Simulation summary

| Compound | Symmetry | System | Functional | Result |
|---|---|---|---|---|
| tetragonal Ba3GeO5 | I4/mcm | +1% biaxial strain in the (001) plane | DFT (PBE) | energy relative to the unstrained structure 0.847 meV per atom; mean biaxial stress (tension positive) 0.837 GPa |
| hexagonal HfMoN2 | P-6m2 | +0.75% shear strain between [11-20] and [0001] | r2SCAN meta-GGA | average DOS within approximately ±0.2 eV of the Fermi level 0.242 states/eV per atom; average Fermi velocity 2.394 10⁵ m/s |